Cs1 F6 La1 Rb2 (0 1 0) (space group C2/m, No. 12), 7.0 Å slab by hybrid DFT (HSE06) -> conduction band minimum below the vacuum level 1.02 eV
Ti2Ga5 (space group P4/mbm), (100) surface, 4.5 Å film by v2-sregTM -> DOS within ~0.2 eV of E<sub>F</sub> 1.247 states/eV per atom